Calculations on diffusion of Ni along the Σ11 (113)[1-10] symmetric tilt GB in fcc Rh with RPBE (remark: the same calculation in r2SCAN missed its lab check) yield a migration energy of the Ni–vacancy pair on Rh sites along [1-10] of 0.87 eV, a migration energy of the Ni–vacancy pair on Rh sites along [33-2] of 1.44 eV, a Ni interstitial(cy) migration barrier along [1-10] of 1.58 eV and a Ni interstitial(cy) migration barrier along [33-2] of 1.58 eV.